Within r²SCAN+rVV10, Nd$_2$B$_6$O$_{10}$(OH)$_4$·H$_2$O in C2/c, #15 is found to have a first-neighbor distance r(H–O) of 0.99 Å, a first-neighbor distance r(B–O) of 1.36 Å and a first-neighbor distance r(Nd–O) of 2.40 Å.

Within r²SCAN+rVV10, HgK$_6$Se$_4$ in P6$_3$mc, #186 is found to have a first-neighbor distance r(Hg–Se) of 2.71 Å and a first-neighbor distance r(K–Se) of 3.18 Å.